{"compound": "ordered AlAs0.5Sb0.5", "space_group": "P3m1, trigonal", "system": "+2% uniaxial deformation along [1-100], cell otherwise fixed", "method": "PBE+D3", "calculated band gap [eV]": 0.44}
{"compound": "PbTe (lead telluride)", "space_group": "Fm-3m, cubic", "method": "GW (G0W0 from PBE)", "calculated band gap [eV]": 0.91, "expt.": "band gap 0.29 eV (bulk)"}